compound  symmetry  case  method  result
FeCoPtNi  Pmmm  -  PBEsol  density of states within about 0.2 eV of the Fermi energy 0.717 states/eV per atom; DOS spin polarization near EF -42.46 %; maximum local spin moment 2.830 Bohr magnetons
AuIn4  Ccce  (010) in-plane biaxial strain of +2%, no out-of-plane cell relaxation  LDA  density of states within about 0.2 eV of the Fermi energy 0.405 states/eV per atom